DFT results

Q: What does DFT-r2SCAN give for ScLa₂Ga₃ [P4/mmm, no. 123] (remark: without LO-TO splitting)?
A: The highest-frequency Γ mode without LO–TO splitting is 191 cm^-1.

Q: What does DFT-r2SCAN give for TaIrCoAl [R3m, no. 160]?
A: The conduction-band effective mass is 0.30 m0.